[SevenNet-l3i5 (machine-learned potential)] tetragonal NiPd2ZrGe2 in #115: enthalpy of formation = -0.5 eV per atom
[rev-vdW-DF2] orthorhombic VWSe4 in #35: enthalpy of formation = -0.6 eV per atom
[AM05] Ta2Ru4NiPt in P4/mmm (remark: doubtful: it includes the strain energy of another functional's geometry): enthalpy of formation = -0.3 eV per atom
[HSE06] monoclinic In2Cu3Pd2 in #12: enthalpy of formation = -0.4 eV per atom
[r2SCAN] tetragonal PtRh2Zr3 in #123: enthalpy of formation = -0.9 eV per atom
[r2SCAN+rVV10] rhombohedral NiTe2 in #166: enthalpy of formation = -0.2 eV per atom; vs experiment: NiTe2 (P-3m1): formation enthalpy = -21 kcal/mol, or -0.304 eV/atom (298 K)
[HSE06] GaAl4As5 in I-4m2: enthalpy of formation = -0.6 eV per atom
[mBEEF] YLaAl4 in F-43m: enthalpy of formation = -0.5 eV per atom